When an inhibitor layer of bis(dimethylamino)dimethylsilane (bound by SiMe2(NMe2)2 → SiC6H17N2* + ½ H2) on bare Co(0001) surface (A = 1.47 nm² per cell) is calculated with optB88-vdW//r2SCAN+rVV10 (remark: r2SCAN+rVV10 missed its lab check on layers' densities and losses; another form might fill its gaps), the reaction energy per molecule for raising the grafting density from 0 to 0.7 nm⁻² is -0.88 eV and the reaction energy per molecule for raising the grafting density from 0.7 to 1.4 nm⁻² is -0.47 eV.